First-principles data

Crystal	Space group	Functional	Calculated band gap [eV]
HfCuSi2	P4/nmm	HSE06	0.0
BeSiN2	Pca2_1	r2SCAN	5.3
Sc8SnSi3N2	Amm2	HISS	0.0
KrF2	Fm-3m	rVV10	0.0